First-principles data

An O atom (in CO; bonded to C, and to 3 Ti of the surface) of the adsorbed product of the step CoCp(CO)2 → Co(C5H5)(CO)* + CO* on bare Ti(0001) (coverage 0.84 per nm²) was studied in PBEsol ΔSCF on r2SCAN+rVV10 geometries (remark: not checked against measurements; the product may have lower forms), where its ΔE<sub>B</sub>(O 1s) + Φ(adsorbate-free surface), relative to gaseous (C5H5)Co(CO)2, O bonded to C equals -2.02 eV.
Within PBEsol ΔSCF on r2SCAN geometries, an O atom (bonded to 3 Hf at 2.07 to 2.13 Å; 2.3 Å from the defect's centre; 3.7 Å into the monoclinic HfO2(010) from the electrode's outer plane) at an O vacancy (1.7 Å into the monoclinic HfO2(010) from the electrode's outer plane) in a stack of Mo(110)–monoclinic HfO<sub>2</sub>(010)–Mo(110) junction with O added at an areal density of 5.6 nm⁻² (remark: atoms' shifts narrowly missed their lab check; one small model of the interface) is found to have an O 1s BE shift vs. the same atom without the defect of 0.16 eV, an O 1s core-level shift in the initial-state approximation, with respect to the same atom in the absence of the defect of 0.33 eV and a final-state (screening) contribution to the O 1s binding energy shift relative to the same atom in the defect-free structure of -0.17 eV.
Within PBEsol ΔSCF on r2SCAN+rVV10 geometries, an O atom (in HO2; bonded to O, and to Ti of the surface; accepting an H bond from O) of the adsorbed product of the step OH* + H2O2 → OOH* + H2O on hydroxylated anatase TiO<sub>2</sub>(001) surface (4.7 terminal OH/nm²) (surface coverage 0.78 nm⁻²) (remark: not checked against measurements; the real surface's full reconstruction is left out; the product may have lower forms; less sure, as electrons probably drifted into a level that the hole pulls down) is found to have an O 1s core-level shift (CLS) referenced to the O with H and O as bonded neighbors in isolated gas-phase H<sub>2</sub>O<sub>2</sub> of -2.94 eV.
An O atom (neighbours Ga at 1.85 Å (which has 4 O), Ga at 1.93 Å (5 O), Ga at 1.93 Å (5 O); 3.09 Å from the defect) at an O vacancy (charge 0; the missing O was bonded to 3 Ga; nearest metals Ga at 1.6 Å, Ga at 1.7 Å, Ga at 2.3 Å, Ga at 2.9 Å and Ga at 3.1 Å) in a-InGaO (In:Ga = 1:2) was studied in LAK ΔSCF on r2SCAN geometries (remark: not checked against measurements; a learned potential made the glass), where its XPS chemical shift ΔE<sub>b</sub> of the O 1s level relative to its mean in the defect-free film equals 0.19 eV.
Within LAK ΔSCF on r2SCAN geometries, an O atom (neighbours Zn at 1.94 Å (which has 4 O), Zn at 1.95 Å (4 O), Zn at 1.96 Å (4 O), Zn at 1.97 Å (4 O); 2.59 Å from the defect) at an O vacancy holding one H (charge +1; as H on metal; the missing O was bonded to 2 In and 2 Zn; nearest metals Zn at 2.2 Å, Zn at 2.3 Å, In at 2.3 Å, In at 2.6 Å and In at 3.0 Å) in a-InZnO (In:Zn = 2:1) (remark: not checked against measurements; a learned potential made the glass; without the cell's charged background, about 0.2 eV higher per unit of positive charge) is found to have a XPS chemical shift ΔE<sub>b</sub> of the O 1s level relative to its mean in the defect-free film of 0.52 eV.
Within PBEsol ΔSCF on r2SCAN+rVV10 geometries, an O atom (bonded to 3 Pt of the surface) of reacted O3 (split into O2 (on Pt) and O (on Pt)) on bare Pt(111) slab (surface coverage 0.94 nm⁻²) (remark: not checked against measurements; other products may be lower) is found to have an O 1s XPS BE shift (ref. O bonded to O in O<sub>3</sub> gas, adsorbate-free surface WF added) of -5.68 eV.
Within r2SCAN ΔSCF on r2SCAN+rVV10 geometries, an O atom (bonded to W; one of 2 alike) of intact adsorbed WO2Cl2 on SiO<sub>2</sub>(101) (α-cristobalite, single SiOH: 4.9 nm⁻²) (surface coverage 0.61 nm⁻²) (remark: not checked against measurements) is found to have an O 1s BE shift (reference: O attached to W in WO<sub>2</sub>Cl<sub>2</sub> vapor) of -0.84 eV, an initial-state component of the O 1s binding energy shift with respect to O bound to W in gaseous WO<sub>2</sub>Cl<sub>2</sub> of -0.04 eV and a final-state term of ΔBE(O 1s) vs. gas-phase WO<sub>2</sub>Cl<sub>2</sub> (reference O bonded to W) of -0.80 eV.
An O atom (bonded to 1 Si at 1.64 Å and 1 Hf at 2.02 Å with an angle of 140°; 4.0 Å from the defect's centre; 0.8 Å into the amorphous HfO2 from the interface) at a Si dangling bond (backed by three Si) with N in place of the Si (charge 0; 1.2 Å into the Si from the interface) in a stack of HfO<sub>2</sub> on (001)-oriented Si was studied in r2SCAN ΔSCF on HSE06 geometries (remark: atoms' shifts narrowly missed their lab check; one small model of the interface), where its O 1s core-electron binding energy shift (ΔCEBE), zeroed at the interior average of the amorphous HfO<sub>2</sub> film without the defect equals 0.33 eV.
An O atom (bonded to 2 Si at 1.64 to 1.67 Å with an angle of 141°; 3.4 Å from the defect's centre; 1.0 Å into the amorphous SiO2 from the Si/SiO2 interface at the channel's upper face) at a Si dangling bond (backed by three Si) (charge 0; spin moment 1 μB; 0.6 Å into the Si from the Si/SiO2 interface at the channel's upper face) in a stack of Hf<sub>0.5</sub>Zr<sub>0.5</sub>O<sub>2</sub> on SiO<sub>2</sub>/Si(001) was studied in r2SCAN ΔSCF on HSE06 geometries (remark: atoms' shifts narrowly missed their lab check; one small model of the interface; the mean of any spin-split line), where its O 1s core-electron binding energy (CEBE) minus its mean inside the amorphous SiO<sub>2</sub> on the channel's top face without the defect equals -0.70 eV.
An O atom (bonded to 1 Al at 1.86 Å and 2 In at 2.02 to 2.15 Å; 4.6 Å from the defect's centre; 0.6 Å into the amorphous In3GaZn2O8 from the interface) at an O vacancy (charge 0; 1.2 Å into the amorphous Al2O3 from the interface) in a stack of amorphous Al2O3 on amorphous In3GaZn2O8 was studied in r2SCAN ΔSCF on HSE06 geometries (remark: atoms' shifts narrowly missed their lab check; one small model of the interface), where its O 1s BE shift vs. the same atom without the defect equals -0.02 eV.
An O atom (of a hydroxyl; neighbours Ga at 1.87 Å (which has 4 O), Ga at 2.22 Å (5 O); H at 0.969 Å; 0.97 Å from the defect) at interstitial H (charge +1; as a hydroxyl; nearest metals Ga at 2.4 Å, Ga at 2.7 Å, Ga at 3.1 Å, Ga at 3.3 Å and Ga at 3.3 Å) in amorphous Ga2O3 was studied in LAK ΔSCF on r2SCAN geometries (remark: a learned potential made the glass; without the cell's charged background, about 0.2 eV higher per unit of positive charge), where its XPS chemical shift ΔE<sub>b</sub> of the O 1s level relative to its mean in the defect-free film equals 1.61 eV.
An O atom (bonded to 1 Ga at 1.89 Å, 2 Zn at 2.00 to 2.02 Å and 1 Hf at 2.32 Å; 2.8 Å from the defect's centre; 0.6 Å into the amorphous InGaZn4O7 from the interface) at an O vacancy with 2 N in place of 2 O beside it (charge 0; 1.1 Å into the amorphous InGaZn4O7 from the interface) in a stack of amorphous HfO2 on amorphous InGaZn4O7 was studied in PBEsol ΔSCF on HSE06 geometries (remark: atoms' shifts narrowly missed their lab check; one small model of the interface; includes a wider rearrangement of the stack), where its O 1s BE shift vs. the same atom without the defect equals -0.78 eV, its O 1s core-level shift in the initial-state approximation, with respect to the same atom in the absence of the defect equals -0.64 eV and its final-state (screening) contribution to the O 1s binding energy shift relative to the same atom in the defect-free structure equals -0.14 eV.
The O atom (of those within 4 Å) whose 1s level changes most at an O vacancy holding one H (charge -1; with two electrons trapped on metals) in a-InGaO (In:Ga = 3:1) was studied in r2SCAN ΔSCF (remark: not checked against measurements; a learned potential made the glass; without the cell's charged background, about 0.2 eV higher per unit of positive charge; most sites may ionize in a larger cell; some sites aren't minima in HSE06; some sites include a lasting rearrangement of the glass; most sites are probably less stable than at charge +1), where its average O 1s binding energy shift of 18 sites with respect to the O average in the defect-free film equals -0.28 eV, its O 1s core-level binding energy shift relative to the O average in the defect-free film (minimum over 18 sites) equals -0.87 eV, its maximum ΔE<sub>B</sub>(O 1s) over 18 sites, referenced to the mean for O in the defect-free film equals 0.47 eV, its ΔBE(O 1s) vs. the defect-free film's O mean, avg. of the 5 sites bonded to 2 In + 1 Ga equals -0.10 eV, its O 1s BE shift vs. the defect-free film's O mean (average of the 7 sites with 3 In as bonded neighbors) equals -0.63 eV and its ΔBE(O 1s) vs. the defect-free film's O mean, avg. of the 3 sites bonded to 3 In + 1 Ga equals -0.05 eV.
An O atom (neighbours Ga at 1.81 Å (which has 4 O), Ga at 2.01 Å (4 O), In at 2.11 Å (4 O); 2.4 Å from the defect) at interstitial H (charge -1; as H on metal; nearest metals Ga at 1.6 Å, In at 2.2 Å, Zn at 2.6 Å, Zn at 2.7 Å and Ga at 3.6 Å) in amorphous oxide with a metal composition of In:Ga:Zn = 1:1:2 was studied in LAK ΔSCF on r2SCAN geometries (remark: not checked against measurements; a learned potential made the glass; usually not the lowest form at this charge; includes a lasting rearrangement of the glass; without the cell's charged background, about 0.2 eV higher per unit of positive charge), where its XPS chemical shift ΔE<sub>b</sub> of the O 1s level relative to its mean in the defect-free film equals 0.04 eV.
Within HSE06 ΔSCF, an O atom (bonded to 1 H at 0.96 Å, 1 Ga at 2.05 Å and 1 In at 2.07 Å; bonded to the added H; 0.9 Å into the amorphous InGaZnO4 from the interface) at interstitial H (charge +1; 0.6 Å into the amorphous InGaZnO4 from the interface) in a stack of model 2 of the amorphous SiO<sub>2</sub>/amorphous InGaZnO<sub>4</sub> heterostructure (remark: atoms' shifts narrowly missed their lab check; one small model of the interface; atoms move off their sites) is found to have an O 1s core-electron binding energy shift (ΔCEBE), zeroed at the interior average of the amorphous InGaZnO<sub>4</sub> film without the defect of 1.79 eV.
An O atom (in C9H17N2O3Zr; bonded to C and O, and to Zr of the surface) of the adsorbed product of the step O-Zr(C5H5)(NMe2)2* + O3 → O-Zr(C5H5)(NMe2)(NMeCH2-OOOH)* (earlier: ZrCp(NMe2)3 binds at O-H and loses NMe2 as HNMe2) on hydroxylated monoclinic ZrO<sub>2</sub>(-111) surface (4.5 bridging OH/nm²) (surface coverage 0.75 nm⁻²) was studied in PBEsol ΔSCF on r2SCAN+rVV10 geometries (remark: not checked against measurements; the product may have lower forms; less sure, as electrons probably drifted into a level that the hole pulls down), where its O 1s core-level shift with respect to O bound to another O in gaseous O<sub>3</sub> equals -3.78 eV.